Calculated properties

Task: estimate the B3LYP-D4/C-PCM with 12 explicit outer waters result for [Hf(C<sub>2</sub>H<sub>3</sub>O<sub>2</sub>)<sub>2</sub>(H<sub>2</sub>O)<sub>4</sub>]²⁺(aq) (dodecahedral, singlet, ligand bound by 4 carboxyl O; ligand, in any protonation state: acetate).
Answer: average Hf–O(carboxyl) bond length 2.270 Å, average Hf–OH₂ bond length 2.172 Å, number of hydrogen bonds donated to outer-sphere water molecules 8 and number of H-bonds accepted from outer-shell waters 2